First-principles data

crystal & symmetry & theory & result & observed \\
\hline
InGaSe2 & Cm & rev-vdW-DF2 & theoretical direct band gap 1.00 eV & - \\
lithium fluoride & Cmc2$_1$ & DFT-HSE06 & theoretical direct band gap 9.86 eV & LiF (Fm-3m): band gap = 13.7 eV (single crystal, direct) \\
SiS$_4$ & I4$_1$/amd & r²SCAN+rVV10 & theoretical direct band gap 0.70 eV & - \\
Li$_3$ScGeO$_5$ & P1 & DFT-HSE06 & theoretical direct band gap 5.83 eV & - \\
double perovskite Ca$_2$TiSiO$_6$ & - & DFT-HSE06 & theoretical direct band gap 4.10 eV & - \\
VWO$_5$(OH) & P1 & DFT-HSE06 & theoretical direct band gap 3.39 eV; theoretical band gap in the presence of spin-orbit coupling 3.39 eV & - \\
NaSbO3 & R-3c & DFT-HSE06 & theoretical direct band gap 2.82 eV & NaSbO3 (ilmenite, R-3): band gap = 3.6 eV \\
Ga4P4Se3S13 & P1 & HSE06+D3 & theoretical direct band gap 2.95 eV; mass density 3.22 g cm⁻³ & - \\
Rb$_2$MnBr$_4$ & I4/mmm & r²SCAN+U+rVV10 & theoretical direct band gap 4.22 eV & - \\
lithium aluminum disulfide & Pmc2$_1$ & DFT-r2SCAN & theoretical direct band gap 3.86 eV & - \\
Sr2MgUO6 & P21/c & DFT-HSE06 & theoretical direct band gap 4.04 eV & - \\
Mg2GaTe2I3 & P3m1 & DFT-HSE06 & theoretical direct band gap 1.36 eV & - \\